Computed values

tetragonal cadmium tin nitride CdSnN2 in #122, in the unit cell of CdGeN2 by HSE06 → calculated Eg^dir 1.020 eV
tetragonal barium calcium hafnium oxide Ba2Ca4HfO8 in #139 by r2SCAN+rVV10 → calculated bandgap 3.31 eV
half-Heusler PtTiGe in #216, uniaxially strained by +1.5% along [110] by r2SCAN → lowest Γ-point phonon frequency excluding acoustic modes (imaginary reported as negative) 190.9 cm-1, average electronic part of the relative permittivity 17.59, direction-averaged n(0) 4.193
triclinic Au2InAsS4 in #1, pressure: 6 GPa by r2SCAN → lowest Γ-point phonon frequency excluding acoustic modes (imaginary reported as negative) 47.27 cm-1
rhombohedral ordered Ga0.25Al0.75N in #160, pressure: 12 GPa by PET-OMAD-S (machine-learned potential) → Tr(κL)/3 at 300 K 158.7 W/(m K), in-plane (⊥ c) lattice thermal conductivity at 300 K 202.1 W/(m K), average κL at 300 K (isotopically pure) 166.4 W/(m K)
tetragonal Nb4TiMo3 intermetallic in #123 by PBEsol → DOS within ~0.2 eV of EF 1.007 states/eV per atom
orthorhombic tantalum niobium antimonide TaNb2Sb3 in #44, pressure: 6 GPa by MACE-MPA-0 (machine-learned potential) → lowest Γ-point phonon frequency excluding acoustic modes (imaginary reported as negative) 46.56 cm-1
monoclinic sodium oxide NaO in #12 by AFQMC → cohesive energy 3.142 eV atom⁻¹